Calculated properties

According to optB86b-vdW on r2SCAN geometries, interstitial Cu in niobium disilicide (P6_222, hexagonal) (remark: not checked against measurements) has a solution energy (against bulk Cu) of 2.13 eV.

At the ωB97M-V/SMD//B3LYP-D4 with no outer waters level, aqueous-phase [Zn(C2H4NO2)3]− (distorted octahedral, singlet, ligand bound by 3 amine N and 3 carboxyl O; ligand, in any protonation state: glycinate) shows a HOMO energy of -9.395 eV, a LUMO energy (may be a diffuse state) of 0.786 eV, a continuum solvation energy of -377.2 kJ/mol and a dipole moment (about the center of mass) of 13.57 D.

According to r2SCAN+rVV10, one adsorbed Mg atom on an Cu(111) substrate (remark: this method missed its lab check on barriers) has a hopping diffusion barrier in the easiest direction of 0.023 eV.

At the DFT (r2SCAN) level, La interstitial migration in θ-aluminum(III) oxide (path: the lowest for long-range travel along one line, charge +3) (remark: a rival form or path lies close; it may have changed its form; not checked against measurements) shows a migration barrier at -2% biaxial strain in the (001) plane of 1.835 eV.

According to rev-vdW-DF2, HCO adsorbed on Cl-precovered Ir(111) with 7.8 Cl atoms per nm² (supercell area of 1.03 nm²) (remark: the layer rearranges into a higher form than its reference, and a lower one may exist; the search may have missed a lower arrangement of the layer) has a net Bader charge on the adsorbate of -0.03 e, a work function change on adsorption of -0.01 eV and a highest harmonic wavenumber of the adsorbate of 2641 cm-1.

According to DFT (r2SCAN), a Zn atom (bonded to 4 O; 3.79 Å from the defect) at interstitial H (charge -1; as a hydroxyl; nearest metals Ga at 2.5 Å, In at 2.6 Å, In at 2.7 Å, Zn at 2.8 Å and In at 2.8 Å) in amorphous InGaZnO_x (In/Ga/Zn molar ratio 3/1/1) (remark: not checked against measurements; a learned potential made the glass; it may ionize in a larger cell; metals trap two of the electrons, and in HSE06 such forms are almost never as stable as charge +1; without the cell's charged background, about 0.2 eV higher per unit of positive charge; with the core hole its sign may differ) has an initial-state Zn 1s binding-energy shift (relative to its element's mean in the defect-free film) of 0.07 eV and an initial-state Zn 1s binding-energy shift (relative to the same atom without the defect) of 0.36 eV.

According to r2SCAN ΔSCF on r2SCAN+rVV10 geometries, a Ni atom (in a molecule with no bond to the surface; bonded to 4 O) of intact adsorbed Ni(acac)2 on hydroxylated α-cristobalite SiO2(101) (single silanols, 4.9 OH/nm²) (areal coverage of 0.61 per square nanometer) (remark: not checked against measurements; less sure for a transition metal in a compound) has a core-level Ni 2p3/2 binding-energy shift (relative to Ni bonded to 4 O in gaseous Ni(acac)2) of 0.77 eV, an initial-state part of the Ni 2p3/2 shift (relative to Ni bonded to 4 O in gaseous Ni(acac)2) of 1.23 eV and a final-state (screening) part of the Ni 2p3/2 shift (relative to Ni bonded to 4 O in gaseous Ni(acac)2) of -0.46 eV.

At the r2SCAN+rVV10 level, an isolated slab with 6 metal-atom layers built from bulk P42/nmc Hf0.5Zr0.5O2 in the (101) orientation (indexed on a 3.6 × 3.6 × 5.2 Å cell, Hf and Zr in alternate planes, with 2 H2O taken up on each face, doped with 2 Gd for Hf and 1 O vacancy per 45 Å² cell, dopants in the outermost cation layer at the face with the higher vacuum level before doping) (remark: not checked against measurements; sensitive to the arrangement of H) shows a mean change on doping in the bond vectors of cation layer 1 (counted from the face with the higher vacuum level before doping) of 0.45 Å, a mean change on doping in the bond vectors of cation layer 2 (counted from the face with the higher vacuum level before doping) of 0.19 Å, a mean change on doping in the bond vectors of cation layer 3 (counted from the face with the higher vacuum level before doping) of 0.07 Å, a mean change on doping in the bond vectors of cation layer 4 (counted from the face with the higher vacuum level before doping) of 0.02 Å, a mean change on doping in the bond vectors of cation layer 5 (counted from the face with the higher vacuum level before doping) of 0.00 Å and a mean change on doping in the bond vectors of cation layer 6 (counted from the face with the higher vacuum level before doping) of 0.00 Å.

According to HSE06 on r2SCAN geometries, an O atom (bonded to 1 In and 2 Ga at 1.85 to 2.09 Å) in amorphous InGaZnO_x (In/Ga/Zn molar ratio 1/4/1) (non-defective cell, melt-quench realization 3) (remark: such values missed their lab check; a learned potential made the glass) has a quadrupole coupling C_Q of ¹⁷O of 5.83 MHz.

According to DFT (r2SCAN), interstitial Ir in amorphous TiSi2O6 (charge state +3, averaged over the lowest-energy site in each cell) (remark: this method missed its lab check; a learned potential made the glass) has a distance from Ir to its nearest atom of 1.99 Å.

According to DFT (r2SCAN), an H on metal at an O vacancy holding one H (charge -1; with two electrons trapped on metals) in amorphous In-Zn-O with In:Zn = 1:1 (remark: such values missed their lab check, which had only other elements; a learned potential made the glass; most sites may ionize in a larger cell; some sites aren't minima in HSE06; most sites are probably less stable than at charge +1) has a size of the quadrupole coupling C_Q of ²H (mean over the 6 sites where it's bonded to 2 Zn) of 0.053 MHz.

At the B3LYP-D4/C-PCM with 12 explicit outer waters level, aqueous-phase [WOCl2(OH)2(H2O)]− (octahedrally coordinated, doublet spin state) shows a mean bond length from W to Cl of 2.481 Å, a mean bond length from W to oxo of 1.723 Å, a mean bond length from W to hydroxide of 1.966 Å, a mean bond length from W to water of 2.346 Å, a number of hydrogen bonds donated to the outer waters of 4 and a number of hydrogen bonds accepted from the outer waters of 5.

At the LAK on r2SCAN geometries level, an O atom (bonded to 2 In and 2 Ga; 3.54 Å from the defect) at an O vacancy holding one H (charge -1; as H on metal; the missing O was bonded to 1 In, 1 Ga and 2 Zn; nearest metals Zn at 1.8 Å, Zn at 1.9 Å, Ga at 2.1 Å, In at 2.4 Å and In at 3.4 Å) in amorphous In-Ga-Zn oxide (In:Ga:Zn = 2:3:1) (remark: such values missed their lab check; a learned potential made the glass; metals trap two of the electrons, and in HSE06 such forms are almost never as stable as charge +1) shows a quadrupole coupling C_Q of ¹⁷O of 2.93 MHz.

According to RPBE//rev-vdW-DF2, the splitting of an adsorbed H2O2 molecule into 2 OH adspecies on W(110) (remark: no saddle, as the path falls straight to the products; a reactant or product has no intact minimum) has an energy of the proposed path's top relative to the gas-phase reactant of -0.42 eV.

According to CCSD(T)//ωB97X-D3(BJ), the gas-phase dissociative ionization e⁻ + Hnacnac → CH3NC(CH3)CHC(CH3)NH⁺ (rearranged) + CH3 + 2 e⁻ (parent molecule: N,N'-dimethyl-2,4-pentanediimine (enamine)) has a thermochemical threshold energy at 0 K of 7.88 eV.

According to RPBE//r2SCAN+rVV10, the reaction Mn* + 2 Cl* + HNMe2(g) → Mn vacancy + MnCl(NMe2)(g) + HCl(g) at a top Mn atom (originally bonded to 5 Cl) on MnCl2(10-14) slab (1.58 nm² supercell) (remark: r2SCAN+rVV10 missed its lab check on which materials etch) has an overall reaction energy per atom removed of 2.31 eV.

At the optB86b-vdW level, a bilayer of PtSSe (Se-Pt-S from the bottom) on PtS2 in AbC BaC stacking (stacking listed bottom to top, anions in uppercase, layers strained to a common in-plane lattice constant) (remark: not checked against measurements) shows a valence band maximum relative to the vacuum above of -6.354 eV and a conduction band minimum relative to the vacuum above of -5.439 eV.

At the r2SCAN + T-matrix and Boltzmann transport level, an As substitutional on In in indium monophosphide (charge state +1, 1 unpaired electron, free-carrier scattering neglected, defect concentration 1 × 10²⁰ cm⁻³) (remark: this method missed its lab check on dopants that give free carriers; the defect's scattering is probably a little low; leaves out scattering by the defect's spin or reorientation) shows a lattice thermal conductivity at 200 K of 25.7 W/(m K), a lattice thermal conductivity at 400 K of 15.5 W/(m K) and a lattice thermal conductivity at 600 K of 11.2 W/(m K).

At the HSE06//r2SCAN+rVV10 level, the removal of one surface atom as GeO(g) on Ge(111), with one Cl on each top Ge atom, after adsorbing 21.7 O per nm² (1.25 nm² cell) (remark: not checked against measurements; a rebuilt layer, which a real surface needn't reach; an upper bound) shows a removal energy (at the easiest site found, with any ligands taken from the surface) of 7.15 eV.

At the r2SCAN with HSE06 band edges level, interstitial Ar in FeSi-type RuSi (P213) (remark: an unsure finite-size correction; a lower state may be missing; spin-orbit coupling matters here, and is left out; the carriers may be the host's own; a level near a band edge may be too shallow; may be too deep; a charge may not be stable; only probably shallow; this method missed its lab check) shows a transition level above valence band (+1/0) of 0.59 eV and a transition level below conduction band (+1/0) of 0.15 eV.

According to DFT (r2SCAN), a pair made of a F substitutional on O and a Zr substitutional on Y in cubic yttrium sesquioxide (Ia-3, cubic) (most stable geometry for each charge state) (remark: not checked against measurements) has a transition level above valence band (+1/0) of 3.99 eV, a pressure coefficient of the transition level's height above the valence band (+1/0) of 19 meV/GPa and a pressure coefficient of the transition level's depth below the conduction band (+1/0) of 8 meV/GPa.

At the DFT (r2SCAN) level, germanium(II) telluride (R3m, rhombohedral) (polar rhombohedral structure, in compression along [10-10], other stresses relaxed) (remark: past the first instability in r2SCAN) shows a transverse strain (perpendicular to the load and to [-12-10], at 24% compressive strain) of 12.8 %.

At the HSE06-D3(BJ)//r2SCAN+rVV10 level, the reaction Cr* + 3 F* + 2 SiCl4(g) → Cr vacancy + CrFCl2(g) + 2 SiFCl3(g) at a top Cr atom (originally bonded to 5 F) on fivefold site of CrF3(01-12) (1.27 nm² supercell) (remark: r2SCAN+rVV10 missed its lab check on which materials etch; includes a rearrangement of the surface) shows an overall reaction energy per atom removed of 4.65 eV.

At the ωB97X-D3(BJ) level, the transition state of the gas-phase protolysis W((CH3)3CN)2(N(CH3)2)2 + HCOOH → W((CH3)3CN)2(N(CH3)2)(HCOO) + HN(CH3)2 (singlet PES) shows a magnitude of the imaginary frequency of 106 cm-1 and a total Hirshfeld charge on the first reactant's atoms of 0.11 e.